t-phase Hf$_{0.5}$Zr$_{0.5}$O$_2$ (P42/nmc) doped with 3.12% La (cation-site basis) and 1.56% H (anion-site basis), zero pressure, one Zr$_{16}$Hf$_{15}$LaO$_{63}$H SQS | r2SCAN (remark: not checked against measurements) | tr(ε$_∞$)/3 4.90